DFT results

At the HISS level, a tellurium-for-oxygen substitution in monoclinic hafnium oxide (O site, CN = 4 (Hf), d_avg = 2.20 Å, M = 0 μB (q = +4), 1 μB (q = +3)) (remark: it has rearranged away from the named sites; one charge is never the lowest (negative U); an unsure charge correction; from an extrapolated curve; such barriers missed their lab check, and real ones can be far lower) shows a classical capture barrier from the configuration-coordinate curves (electron capture at charge +4) of 0.66 eV.